With DFT-PBE, we obtain for ordered In0.5Al0.375Ga0.125As0.5Sb0.5 [R3m, no. 160] a density of 4.856 g/cm³, a mean distance to the nearest neighbour of 2.585 Å, a lattice constant a of 8.784 Å, a lattice constant c of 21.44 Å, a mean distance from Ga to its 4 nearest neighbours of 2.640 Å and a mean distance from Al to its 4 nearest neighbours of 2.639 Å.
With DFT-r2SCAN, we obtain for CaNi2O4 [I41/a, no. 88] a density of 4.657 g/cm³, a mean distance to the nearest neighbour of 1.905 Å, a lattice constant a of 6.017 Å, a lattice constant c of 8.723 Å and a mean distance from Ca to its 4 nearest neighbours of 2.181 Å.
With DFT-PBE, we obtain for ordered Si0.5Ge2.5N4 [I-4, no. 82] a density of 5.282 g/cm³, a mean distance to the nearest neighbour of 1.821 Å, a lattice constant a of 6.835 Å, a lattice constant c of 6.772 Å, a mean distance from Si to its 4 nearest neighbours of 1.767 Å and a mean distance from Ge to its 4 nearest neighbours of 1.863 Å.
Calculations on Cs3RbH4 [Pm-3m] with DFT-PBEsol yield a density of 3.408 g/cm³, a mean distance to the nearest neighbour of 3.098 Å, a lattice constant a of 6.196 Å, a mean distance from Cs to its 6 nearest neighbours of 3.098 Å and a mean distance from Rb to its 6 nearest neighbours of 3.098 Å.